Simulation summary

[GGA-PBEsol] SrAgPb (P-62m): volume = 27.2 Å³ per atom
[PET-OMat-S (machine-learned potential)] ErAgS2 (I41md, tetragonal): volume = 21.8 Å³ per atom
[DFT-LDA] orthorhombic mercury oxide (remark: doubtful: it relaxed to a cell whose proportions differ from the given one's by over 8%): hole mass (harmonic mean over directions) = 0.653 m_e
[rev-vdW-DF2] MgSn3O4 (I4mm, tetragonal), +3.6% [110]/[001] shear strain: calculated smallest direct gap = 1.726 eV